HSE06 (partly with r2SCAN force constants) + T-matrix and Boltzmann transport run on bixbyite indium(III) oxide, Hf_In defect, C2 site of the In sublattice, net charge +1, 1x10^20 defects per cm^3, ignoring scattering by free electrons and holes (remark: the same calculation in r2SCAN missed its lab check on dopants that give free carriers; the defect's scattering is probably a little low) finished: mean inverse phonon lifetime at 0.5 THz from defect-induced force-constant changes alone = 0.0019 ns⁻¹, mean inverse phonon lifetime at 1 THz from defect-induced force-constant changes alone = 0.038 ns⁻¹, mean inverse phonon lifetime at 1.5 THz from defect-induced force-constant changes alone = 0.24 ns⁻¹, mean inverse phonon lifetime at 2 THz from defect-induced force-constant changes alone = 0.97 ns⁻¹, mean inverse phonon lifetime at 3 THz from defect-induced force-constant changes alone = 9.5 ns⁻¹, mean inverse phonon lifetime at 4 THz from defect-induced force-constant changes alone = 15 ns⁻¹
optB88-vdW//rev-vdW-DF2 run on the reaction SiH2OH* → SiH2* + OH* on W(110) (remark: not checked against measurements) finished: ΔE of reaction with adsorbates at infinite separation = -0.19 eV
rev-vdW-DF2//r2SCAN+rVV10 run on bare Ru(0001), reaction Ru(EtCp)2 → C14H17Ru* + H* (by C-H scission; Ru(EtCp)2 = bis(ethylcyclopentadienyl)ruthenium) at a full inhibitor layer of 2,2,6,6-tetramethyl-3,5-heptanedione (enol) (bound by Hthd → C11H19O2* + ½ H2; 1.9 per nm²), less one molecule per cell,, 1.57 nm² cell (remark: not checked against measurements; the inhibitors move aside, over an unknown barrier) finished: TS energy relative to separated reactants = -0.12 eV, activation barrier from the adsorbed state = 0.82 eV, change in transition-state energy on inhibition, inhibited minus uninhibited, most favourable site on each surface = 1.71 eV, E(adsorbed products) − E(separated reactants) = -0.85 eV
r2SCAN + defect scattering theory run on RuAl (Pm-3m), Ar on Ru's site (remark: not checked against measurements) finished: residual resistivity per atomic percent in the dilute limit = 12.5 μΩ cm per at.%
DFT-PBEsol run on 2H-tungsten diselenide, P_Se–V_Se complex, 2H polytype, at the measured lattice, charge 0, C3v symmetry, local vibrational mode: the 2nd highest of 2, 2-fold degenerate finished: harmonic vibrational frequency = 367 cm⁻¹
transition-state theory on r2SCAN+rVV10 run on amorphous SiO2 film surface with an areal OH density of 4.1/nm², reaction O-[C5H13O2Si]* + MoF6 → O-MoF5* + [C5H13O2Si]F at a full inhibitor layer of trimethoxy(propyl)silane (bound by Si(nPr)(OMe)3 + H* → SiC5H13O2* + CH4O; 2.8 per nm²), less one molecule per cell,, 1.45 nm² surface unit cell, gas-phase pressure of 10 Pa (remark: not checked against measurements; from a constrained structure, not a true saddle; one patch of a glass that a learned potential made; the separated products may be too high; the slab has a lower form; with estimated vibrations) finished: log10 of the site-normalised net rate (s⁻¹) at 250 °C, parallel reactions not considered = -11.6, log10 of the site-normalised net rate (s⁻¹) at 400 °C, parallel reactions not considered = -9.1, log10 of the site-normalised net rate (s⁻¹) at 550 °C, parallel reactions not considered = -7.5
transition-state theory on optB88-vdW//r2SCAN+rVV10 run on clean Mo(110) surface, bis(tert-butylimido)bis(dimethylamido)molybdenum adsorbed on a full inhibitor layer of acetylacetone (enol) (bound by Hacac → C5H7O2* + ½ H2; 3.3 per nm²), slab cell with a surface area of 1.54 nm² (remark: not checked against measurements; with estimated vibrations) finished: lg(k_des/s⁻¹), molecular desorption, T = 150 °C = 9.2, lg(k_des/s⁻¹), molecular desorption, T = 250 °C = 11.3, lg(k_des/s⁻¹), molecular desorption, T = 350 °C = 12.6
HSE06 on r2SCAN geometries run on a-InGaZnO (In:Ga:Zn = 2:1:1), O atom (bonded to 2 In and 1 Ga; 2.91 Å from the defect) at interstitial H (charge -1; as H on metal; nearest metals Zn at 1.7 Å, Zn at 1.7 Å, In at 2.5 Å, Ga at 3.0 Å and Zn at 3.2 Å) (remark: such values missed their lab check; a learned potential made the glass; usually not the lowest form at this charge) finished: oxygen-17 quadrupolar coupling C_Q = 4.25 MHz
harmonic transition-state theory on r2SCAN+rVV10//rev-vdW-DF2 run on reaction chain-C6* → CCCCC* + C* on Si-terminated IrSi(011) (axes b < a < c), chain-C6: a chain of bare carbon atoms (remark: the same calculation in rev-vdW-DF2 missed its lab check on barriers) finished: log10(k1/s⁻¹), forward step, T = 200 °C = -7.8, log10(k1/s⁻¹), forward step, T = 300 °C = -4.2, log10(k1/s⁻¹), forward step, T = 400 °C = -1.7, log₁₀(k_−1/s⁻¹), reverse step, per site with θ = 1 for each reacting adsorbate, T = 300 °C = 2.3
r2SCAN molecular dynamics run on clean (100) surface of germanium with buckled dimers in a p(2×2) arrangement, recoil ejection of Ge from the surface, kick along the outward normal to the Ge atom, which has 4 Ge-Ge bonds to the surface and lies 1.62 Å below the highest atom, 1.28 nm² cell at 0 K, one trajectory after a recoil of 9.06 eV finished: surface-normal KE of Ge (t = 10.46 fs) = 8.19 eV, surface-normal KE of Ge (t = 22.62 fs) = 6.32 eV, surface-normal KE of Ge (t = 36.17 fs) = 5.00 eV, surface-normal KE of Ge (t = 50.72 fs) = 4.23 eV, surface-normal KE of Ge (t = 66.25 fs) = 3.60 eV, surface-normal KE of Ge (t = 83.35 fs) = 2.83 eV
B2GP-PLYP-D3(BJ)//ωB97X-D3(BJ) run on O atom loss from gaseous TaOBr2 to form TaBr2 (remark: not checked against measurements; a ground state's spin is unsure) finished: BDE(0 K) = 8.30 eV
r2SCAN+rVV10 run on a-Si3N4 slab terminated by NH2 (4.3 nm⁻²) and NH (4.3 nm⁻²), bis(ethylcyclopentadienyl)ruthenium adsorbed on a full inhibitor layer of butyltrihydroxysilane (bound by Si(nBu)(OH)3 + NH2* → SiC4H11O3* + NH3; 3.4 per nm²), less one molecule per cell,, slab cell with a surface area of 1.16 nm² (remark: not checked against measurements; one patch of a glass that a learned potential made; the reference layer relaxed to a lower form; the slab has a lower form) finished: adsorption energy for molecular (undissociated) adsorption, negative if favorable = -1.25 eV
r2SCAN+rVV10//rev-vdW-DF2 run on the reaction SiH2I* → SiHI* + H* on Si-terminated CoSi2(111) (remark: not checked against measurements) finished: ΔE of reaction with adsorbates at infinite separation = -0.49 eV
HSE06//r2SCAN+rVV10 run on surface formed by adsorbing 6.2 HF per nm² on fluorinated rutile SnO2(110) with terminal and bridging F coverages of 4.7 and 4.7 nm⁻², respectively, removal of one surface atom as SnF4(g), A = 1.29 nm² per surface cell (remark: not checked against measurements; a rebuilt layer, which a real surface needn't reach; an upper bound; sensitive to the slab's thickness) finished: energy of removal at the most favourable site found, using surface ligands where any are needed = 1.67 eV
HSE06+rVV10 on r2SCAN+rVV10 geometries run on Na/1H-WS2 free-standing monolayer with a four-S vacancy cluster made of two adjacent empty columns (one Na atom) (remark: the same calculation in r2SCAN+rVV10 missed its lab check) finished: depth of the deepest binding site below the free-atom energy (positive if bound) = 2.61 eV, ETS (through-sheet penetration, free atom = 0) = 2.10 eV, relative energy of the deepest site (zero: adatom on pristine sheet) = -1.65 eV, ETS for penetration vs. adatom on the pristine sheet = 3.06 eV
hybrid DFT (HSE06) run on hafnia (Pca21), V_O-mediated N_O diffusion, path: the lowest for long-range travel along one line, charge +1 (remark: a rival form or path lies close; not checked against measurements) finished: migration volume (positive if pressure raises the barrier) = 2.0 Å^3, dE_m/dε for in-plane biaxial strain, (001) plane (ε > 0 in tension) = -269 meV/%, dE_m/dε (uniaxial stress ∥ [100], tensile ε > 0) = -73 meV/%